First-principles data

Crystal & Symmetry & Case & Functional & Result \\
\hline
K$_{7}$In$_{7}$Al$_{2}$S$_{16}$ & No. 1 & - & r²SCAN+rVV10 & heat of formation -1.18 eV/atom \\
K$_{16}$Cd$_{8}$Te$_{15}$ & No. 5 & - & r²SCAN+rVV10 & shear elastic modulus 7 GPa; elastic modulus 18 GPa \\
HfTaIr$_{6}$ & No. 225 & - & r2SCAN & shear elastic modulus 200 GPa; elastic modulus 498 GPa \\
MgHgGeTe$_{4}$ & No. 82 & - & HSE06 & calculated direct band gap 1.39 eV \\
LiBaLaWO$_{6}$ & No. 159 & - & HSE06 & calculated band gap E$_{g}$ 5.00 eV \\
Bi2Li2RbSbTe3Se3 & R3m & no spin & r²SCAN+rVV10 & mass density 5.67 g/cc; cohesive energy 2.96 eV/atom; Fermi-level density of states 0.119 per eV per atom \\
KGeTaO$_{5}$ & No. 2 & - & r2SCAN & net magnetic moment μ 0.00 μB per atom \\
CdSiN$_{2}$ & No. 33 & carriers: holes & HSE06 & minimum effective mass of holes over all directions at the HSE06 level 0.56 m₀; largest eigenvalue of the HSE06 hole effective mass tensor 2.35 m₀; assured HSE06 hole DOS effective mass 2.05 m₀; N$_{v}$*K* for holes (HSE06) 2.7; assured N$_{v}$*K* for holes (HSE06) 2.7; smallest HSE06 direct gap between the top two valence bands near the band edge 0.00 eV \\
Cs$_{17}$Pr$_{18}$AuS$_{36}$ & No. 38 & - & HSEsol & mass density 4.60 g/cc; formation energy ΔE$_{cp}$ relative to the most competing phases 17 meV per atom \\
ScRu2Si2 & I4/mmm & - & r2SCAN & bulk modulus K 175 GPa \\
Pt$_{3}$Si(11$\bar{1}$) & No. 12 & - & r2SCAN & surface energy σ 1.59 J/m^2 \\
CaZrSb & No. 139 & - & r²SCAN+rVV10 & bulk modulus K 58 GPa \\
GaVO$_{4}$ & No. 12 & - & PBEsol & mass density 4.49 g/cc; formation energy ΔE$_{cp}$ relative to the most competing phases 30 meV per atom \\
WOS & R3m & - & HSE06 & calculated band gap E$_{g}$ 1.80 eV \\
KBa$_{3}$Sr$_{4}$Ir$_{4}$Ta$_{4}$O$_{24}$ & No. 111 & - & r2SCAN & shear elastic modulus 89 GPa; elastic modulus 233 GPa \\
HgCdTeSe & R3m & - & r²SCAN+rVV10 & shear elastic modulus 13 GPa; elastic modulus 36 GPa \\
CsK$_{2}$In$_{2}$AlSe$_{6}$ & No. 108 & - & r²SCAN+rVV10 & heat of formation -1.17 eV/atom \\
FePt$_{2}$Zn(114) & No. 139 & - & r2SCAN & surface energy σ 1.93 J/m^2 \\
ZrNTe(0001) & No. 166 & - & r2SCAN & surface energy σ 0.03 J/m^2 \\
orthorhombic AuZr2N & Cmcm & - & r2SCAN & shear elastic modulus 84 GPa; elastic modulus 218 GPa \\
SrNi4B & Pnma & - & r2SCAN & shear elastic modulus 54 GPa; elastic modulus 142 GPa \\
Cd$_{2}$ZnSe$_{3}$ & No. 44 & - & r²SCAN+rVV10 & shear elastic modulus 18 GPa; elastic modulus 50 GPa \\
ThHf$_{2}$Se$_{6}$ & No. 162 & - & r²SCAN+D4 & shear elastic modulus 17 GPa; elastic modulus 41 GPa \\
Ta$_{3}$C$_{2}$S$_{2}$(0001) & No. 164 & - & the study of adsorption in HSE06+D4 (starting from r²SCAN's structures) & H adsorption energy (HSE06+D4) 0.34 eV \\
Sc5Hf5C2N8 & Cmmm & - & r2SCAN & bulk modulus K 242 GPa \\
Rb$_{3}$Al$_{2}$H$_{3}$F$_{6}$ & No. 176 & - & r²SCAN+rVV10 & mass density 2.34 g/cc; formation energy ΔE$_{cp}$ relative to the most competing phases 60 meV per atom; cohesive energy 4.04 eV/atom \\
Hf3Ni2Si3 & Cmcm & - & r2SCAN & net magnetic moment μ 0.00 μB per atom \\
Y2RuAl & Fm-3m & - & r2SCAN & bulk modulus K 93 GPa \\
CdSeS & No. 198 & - & DD-r²SCANH with spin-orbit coupling & calculated band gap E$_{g}$ 2.03 eV \\
Ag8NbP7N16 & P-4 & (100) surface & r2SCAN & surface energy σ 1.54 J/m^2 \\
Ni$_{2}$Pt$_{3}$Au$_{2}$(001) & No. 139 & slab: large & RPBE & DFT-RPBE adsorption energy E$_{ads}$ of H 0.16 eV; E$_{ads}$ of CO (RPBE) -0.24 eV; RPBE ΔΔE_ads (H − CO) 0.40 eV \\
Fe$_{2}$AlB$_{2}$ & No. 141 & elements: metals & r2SCAN & lowest E$_{f}$ (antisite pair) 1.93 eV \\